r2SCAN gives La2RuPt3Si4 (P-4m2, #115) a unscreened plasma energy of free electrons of 3.68 eV, a least unscreened plasma energy over polarisations of 1.58 eV, a lowest plasmon of 16.39 eV, a sunlight absorbed by an opaque piece of 47 %, a daylight through a 10 nm film of 29 % and a width of hyperbolic range of 0.00 eV.

r2SCAN predicts that Pd8AgSi2 (Immm) has a unscreened plasma energy of free electrons of 4.34 eV, a plasmonic quality −ε1/ε2 at 633 nm of 0.49, a sunlight absorbed by an opaque piece of 34 %, a daylight through a 10 nm film of 25 %, a width of hyperbolic range of 0.00 eV and a mean interband ε2 from 800 to 2500 nm of 46.

r2SCAN predicts that La2Pd3CuP4 (P-4m2, #115) has a unscreened plasma energy of free electrons of 3.48 eV, a least unscreened plasma energy over polarisations of 2.50 eV, a lowest plasmon of 15.95 eV, a sunlight absorbed by an opaque piece of 49 %, a daylight through a 10 nm film of 32 % and a width of hyperbolic range of 0.00 eV.

r2SCAN gives Ir4PtIn5 (P4/mmm, #123) a unscreened plasma energy of free electrons of 5.90 eV, a least unscreened plasma energy over polarisations of 5.53 eV, a lowest plasmon of 14.78 eV, a plasmonic quality −ε1/ε2 at 633 nm of 0.09, a sunlight absorbed by an opaque piece of 42 % and a daylight through a 10 nm film of 35 %.

r2SCAN gives Ba2Hg3Pd7O14 (C2/m, #12) a unscreened plasma energy of free electrons of 1.11 eV, a least unscreened plasma energy over polarisations of 0.52 eV, a lowest plasmon of 0.53 eV, a width of clear window above plasmon of 0.39 eV, a sunlight absorbed by an opaque piece of 69 % and a daylight through a 10 nm film of 46 %.

r2SCAN predicts that Ca2Pd4InSi3 (P-4m2, #115) has a unscreened plasma energy of free electrons of 5.03 eV, a least unscreened plasma energy over polarisations of 4.12 eV, a lowest plasmon of 13.59 eV, a plasmonic quality −ε1/ε2 at 633 nm of 0.78, a sunlight absorbed by an opaque piece of 31 % and a daylight through a 10 nm film of 35 %.

r2SCAN gives ScZrPt2 (Cmcm, #63) a unscreened plasma energy of free electrons of 4.06 eV, a least unscreened plasma energy over polarisations of 2.49 eV, a lowest plasmon of 13.19 eV, a plasmonic quality −ε1/ε2 at 633 nm of 0.20, a sunlight absorbed by an opaque piece of 42 % and a daylight through a 10 nm film of 31 %.

r2SCAN gives Ti2TaAl (Cmcm, #63) a unscreened plasma energy of free electrons of 2.85 eV, a least unscreened plasma energy over polarisations of 2.55 eV, a lowest plasmon of 18.39 eV, a sunlight absorbed by an opaque piece of 42 %, a daylight through a 10 nm film of 21 % and a width of hyperbolic range of 0.00 eV.

r2SCAN predicts that Mg2Ag9In (P4/mmm, #123) has a unscreened plasma energy of free electrons of 7.43 eV, a least unscreened plasma energy over polarisations of 6.67 eV, a lowest plasmon of 7.36 eV, a plasmonic quality −ε1/ε2 at 633 nm of 3.7, a sunlight absorbed by an opaque piece of 15 % and a daylight through a 10 nm film of 47 %.

r2SCAN predicts that Ni5SnGe (P4/mmm) has a unscreened plasma energy of free electrons of 2.88 eV, a least unscreened plasma energy over polarisations of 2.77 eV, a lowest plasmon of 15.96 eV, a plasmonic quality −ε1/ε2 at 633 nm of 0.44, a sunlight absorbed by an opaque piece of 36 % and a daylight through a 10 nm film of 28 %.

r2SCAN gives Cu3GeS4 (I-42m, #121) a unscreened plasma energy of free electrons of 2.92 eV, a lowest plasmon of 1.30 eV, a width of clear window above plasmon of 0.65 eV, a sunlight absorbed by an opaque piece of 69 %, a daylight through a 10 nm film of 67 % and a width of hyperbolic range of 0.00 eV.

r2SCAN predicts that Sc5PdIn4 (P4/mmm, #123) has a unscreened plasma energy of free electrons of 3.90 eV, a least unscreened plasma energy over polarisations of 3.55 eV, a lowest plasmon of 12.66 eV, a sunlight absorbed by an opaque piece of 46 %, a daylight through a 10 nm film of 28 % and a width of hyperbolic range of 0.00 eV.

r2SCAN gives BaMg4Si2 (Cmmm) a unscreened plasma energy of free electrons of 3.98 eV, a least unscreened plasma energy over polarisations of 3.43 eV, a lowest plasmon of 11.87 eV, a sunlight absorbed by an opaque piece of 45 %, a daylight through a 10 nm film of 16 % and a width of hyperbolic range of 0.00 eV.

r2SCAN gives BaMg6Ga2 (P4/mmm, #123) a unscreened plasma energy of free electrons of 5.11 eV, a least unscreened plasma energy over polarisations of 4.89 eV, a lowest plasmon of 10.87 eV, a plasmonic quality −ε1/ε2 at 633 nm of 0.57, a sunlight absorbed by an opaque piece of 29 % and a daylight through a 10 nm film of 20 %.

r2SCAN predicts that SrCaGaSn (Amm2, #38) has a unscreened plasma energy of free electrons of 2.34 eV, a least unscreened plasma energy over polarisations of 1.06 eV, a lowest plasmon of 11.48 eV, an interband onset of 0.40 eV, a sunlight absorbed by an opaque piece of 55 % and a daylight through a 10 nm film of 28 %.

r2SCAN gives Fe2AuAl3 (P4/mmm) a unscreened plasma energy of free electrons of 3.53 eV, a least unscreened plasma energy over polarisations of 2.08 eV, a lowest plasmon of 18.88 eV, a plasmonic quality −ε1/ε2 at 633 nm of 0.18, a sunlight absorbed by an opaque piece of 44 % and a daylight through a 10 nm film of 30 %.

r2SCAN gives Mg5ZnSn4 (P4/mmm) a unscreened plasma energy of free electrons of 9.56 eV, a least unscreened plasma energy over polarisations of 8.51 eV, a lowest plasmon of 13.01 eV, a plasmonic quality −ε1/ε2 at 633 nm of 2.0, a sunlight absorbed by an opaque piece of 13 % and a daylight through a 10 nm film of 28 %.

r2SCAN gives NiIrSn2 (Pmma, #51) a unscreened plasma energy of free electrons of 5.59 eV, a least unscreened plasma energy over polarisations of 4.85 eV, a lowest plasmon of 15.76 eV, a plasmonic quality −ε1/ε2 at 633 nm of 0.43, a sunlight absorbed by an opaque piece of 38 % and a daylight through a 10 nm film of 32 %.

r2SCAN predicts that Ba2PtIn6 (P-3m1) has a unscreened plasma energy of free electrons of 3.51 eV, a lowest plasmon of 10.53 eV, a plasmonic quality −ε1/ε2 at 633 nm of 0.44, a sunlight absorbed by an opaque piece of 34 %, a daylight through a 10 nm film of 26 % and a width of hyperbolic range of 0.00 eV.

r2SCAN gives Ni5Al3Ge2 (Cmcm, #63) a unscreened plasma energy of free electrons of 4.58 eV, a least unscreened plasma energy over polarisations of 2.95 eV, a lowest plasmon of 18.30 eV, a plasmonic quality −ε1/ε2 at 633 nm of 0.02, a sunlight absorbed by an opaque piece of 43 % and a daylight through a 10 nm film of 34 %.

r2SCAN gives LaPd4B (P6/mmm, #191) a unscreened plasma energy of free electrons of 3.73 eV, a least unscreened plasma energy over polarisations of 2.39 eV, a lowest plasmon of 21.65 eV, a sunlight absorbed by an opaque piece of 42 %, a daylight through a 10 nm film of 21 % and a width of hyperbolic range of 0.00 eV.

r2SCAN gives BaMg2Zn2Sn2 (R-3m) a unscreened plasma energy of free electrons of 3.36 eV, a least unscreened plasma energy over polarisations of 2.58 eV, a lowest plasmon of 11.15 eV, an interband onset of 0.32 eV, a sunlight absorbed by an opaque piece of 44 % and a daylight through a 10 nm film of 14 %.

r2SCAN gives Ta3NbMn4 (Pmmm, #47) a unscreened plasma energy of free electrons of 4.71 eV, a lowest plasmon of 22.22 eV, a sunlight absorbed by an opaque piece of 43 %, a daylight through a 10 nm film of 10 %, a width of hyperbolic range of 0.00 eV and a mean interband ε2 from 800 to 2500 nm of 11.

r2SCAN predicts that AgAu3Al2 (C2/m, #12) has a unscreened plasma energy of free electrons of 5.59 eV, a least unscreened plasma energy over polarisations of 5.30 eV, a plasmonic quality −ε1/ε2 at 633 nm of 0.62, a sunlight absorbed by an opaque piece of 29 %, a daylight through a 10 nm film of 21 % and a width of hyperbolic range of 0.00 eV.